C₁₁H₂₀PPd (#2) by r2SCAN+rVV10 shifted to the HSE06 gap -> real part of the refractive index at 589 nm with the electric field 50° off the a axis 1.76, refractive index for 589 nm light polarised at an angle of 37° to the b-axis 1.93, real part of the refractive index at 589 nm with the electric field 41° off the a axis 2.08
C₁₁H₉ClN₂O₄ (#2) by r2SCAN+rVV10 -> b-axis electron effective mass 8.3 mₑ, effective electron mass at 6° to the [101̄] direction 25 mₑ
Cd3 Zr5 (#123) by r²SCAN -> 4d orbital population per Zr atom (occupied states) 3.3, DOS-weighted average of E − EF over occupied Zr 4d states -1.43 eV, 4d orbital population per Cd atom (occupied states) 9.9, DOS-weighted average of E − EF over occupied Cd 4d states -8.93 eV
As4 Cr3 Ni1 (#10) by r²SCAN -> stiffness matrix element C44 49.6 GPa, stiffness matrix element C55 86.7 GPa, stiffness matrix element C66 91.5 GPa, stiffness matrix element C15 2.1 GPa, stiffness matrix element C25 1.1 GPa, stiffness matrix element C35 1.8 GPa
Au1 Hf1 N1 Sc2 (#123) by r²SCAN -> wavelength at the reflectance minimum 670 nm, reflectance at the dip 38 %
Cu1 Sc1 Zn3 (#11) by r²SCAN -> mean Bader charge on scandium atoms 1.55 e, mean Bader charge on copper atoms -0.86 e, mean Bader charge on zinc atoms -0.23 e
Cu1 Ga1 Te3 Ti1 (#11) by r2SCAN+rVV10 -> percentage of solar radiation absorbed by an opaque slab 53 %, light transmittance τv of a 10 nm layer 25 %, hyperbolic window width 0.00 eV, average interband dielectric loss factor ε″ over the 800–2500 nm band 15
FrY5S8 (C2/m) by r2SCAN+rVV10 -> E_form -2.34 eV atom⁻¹
MgHf3Zn4 (Pmmm) by r²SCAN -> 5d orbital population per Hf atom (occupied states) 3.7, DOS-weighted average of E − EF over occupied Hf 5d states -2.03 eV, 3d orbital population per Zn atom (occupied states) 9.9, DOS-weighted average of E − EF over occupied Zn 3d states -7.51 eV
C₆H₁₀F₆N₂Si (#13) by r2SCAN+rVV10 -> conduction-band effective mass at 6° from the normal to the (001) plane 1.6 mₑ, electron effective mass at 6° from the a axis 2.6 mₑ
Au1 In1 Pd1 Zr1 (#216) by r²SCAN -> shear modulus 27.9 GPa, elastic modulus (E) 78.6 GPa, Poisson's ratio ν 0.41, theoretical density 11.4 g/cm^3, bulk modulus 146 GPa, universal anisotropic index 9.2
Mo1 O12 Sc6 (#148) by r2SCAN shifted to the HSE06 gap -> ordinary index no at 589 nm (E ⊥ c) 2.30, refractive index for 589 nm light polarised parallel to the c-axis 2.26